OH-terminated amorphous SiO$_{2}$ (4.1 OH nm⁻²), C atom (in C7H8OSi; bonded to 3 H and O) of the adsorbed product of the step O-H* + O-SiPh(OMe)2* → (O)2SiPh(OMe)* + MeOH (earlier: SiPh(OMe)3 binds at O-H and loses OMe as MeOH), coverage 0.69 per nm² / PBEsol ΔSCF on r2SCAN+rVV10 geometries (remark: not checked against measurements; one small patch, and a learned potential made the glass; the surface is metastable, as it has a lower form; the product may have lower forms) / core-level C 1s binding-energy shift relative to C bonded to 3 H and O in gaseous SiPh(OMe)3: 0.13 eV
Co(0001) (clean surface), C atom (bonded to 2 H, O and C) of intact adsorbed BuOH, coverage 1.19 per nm² / r2SCAN ΔSCF on r2SCAN+rVV10 geometries (remark: not checked against measurements) / core-level C 1s binding-energy shift (relative to C bonded to 2 H, O and C in gaseous BuOH, after adding the adsorbate-free surface's work function): -0.62 eV / initial-state part of the C 1s shift (relative to C bonded to 2 H, O and C in gaseous BuOH, after adding the adsorbate-free surface's work function): 1.58 eV / final-state (screening) part of the C 1s shift (relative to C bonded to 2 H, O and C in gaseous BuOH, after adding the adsorbate-free surface's work function): -2.20 eV
fluorinated monoclinic HfO$_{2}$($\bar{1}$11) surface (18.3 F/nm²), C atom (bonded to 3 F and C; one of 2 alike) of intact adsorbed hexafluoroacetylacetone (enol), coverage 0.76 per nm² / PBEsol ΔSCF on r2SCAN+rVV10 geometries (remark: not checked against measurements; the surface is metastable, as it has a lower form; a bond of the surface opens) / core-level C 1s binding-energy shift relative to C bonded to 3 F and C in gaseous Hhfac, a mean over 2 such atoms: -0.33 eV
bare α-Al$_{2}$O$_{3}$ (1$\bar{1}$02) substrate, C atom (in C3H9Si; bonded to 3 H and Si; one of 3 alike) of reacted SiMe3Cl (split into C3H9Si (on O) and Cl (on Al)), coverage 0.82 per nm² / HSE06 ΔSCF on r2SCAN+rVV10 geometries (remark: not checked against measurements; other products may be lower) / ΔE$_{B}$(C 1s) relative to C bound to one Si and 3 H in gaseous (CH3)3SiCl: -0.61 eV
(10$\bar{1}$0)-oriented GaN whose outermost Ga atoms each carry one OH and whose outermost N atoms each carry one H, C atom (in C3H9Si; bonded to 3 H and Si; one of 3 alike) of reacted SiMe3Cl (split into C3H10OSi (with OH from the slab, with no bond to the surface) and Cl (on Ga)), coverage 1.01 per nm² / HSE06 ΔSCF on r2SCAN+rVV10 geometries (remark: not checked against measurements; other products may be lower) / ΔE$_{B}$(C 1s) relative to C bound to one Si and 3 H in gaseous (CH3)3SiCl: -1.33 eV
SiO$_{2}$ on the basal planes of 4H-SiC, C atom (bonded to 1 F at 1.42 Å and 3 Si at 1.87 to 1.89 Å; bonded to the added F; 0.9 Å into the 4H-SiC from the interface at the C face (000-1) of 4H-SiC) at a C dangling bond (backed by three Si) with added F (charge 0; 0.2 Å into the 4H-SiC from the interface at the C face (000-1) of 4H-SiC) in a stack / PBEsol ΔSCF on HSE06 geometries (remark: atoms' shifts narrowly missed their lab check; one small model of the interface) / C 1s BE shift (reference: mean peak position inside defect-free 4H-SiC): 1.99 eV / initial-state C 1s CLS vs. the mean line of the defect-free 4H-SiC interior: 1.61 eV / final-state contribution to the C 1s core-level shift relative to the mean line inside defect-free 4H-SiC: 0.38 eV
Ru(0001) (clean surface), C atom (bonded to H and 2 C, and to 2 Ru of the surface) of intact adsorbed Mo(C6H6)2, coverage 0.99 per nm² / PBEsol ΔSCF on r2SCAN+rVV10 geometries (remark: not checked against measurements; partly dissociated, with a bond stretched by over 18%; at best metastable, as a reacted form is lower) / core-level C 1s binding-energy shift (relative to C bonded to H, 2 C and Mo in gaseous Mo(C6H6)2, after adding the adsorbate-free surface's work function): -0.11 eV
Ir(111) (clean surface), C atom (in C2H6N; bonded to 3 H and N; one of 2 alike) of the adsorbed product of the step Hf(NMe2)4 → Hf(NMe2)3* + NMe2*, coverage 0.98 per nm² / RPBE ΔSCF on r2SCAN+rVV10 geometries (remark: not checked against measurements; the product may have lower forms) / core-level C 1s binding-energy shift (relative to C bonded to 3 H and N in gaseous Hf(NMe2)4, a mean over 8 such atoms, after adding the adsorbate-free surface's work function): -0.41 eV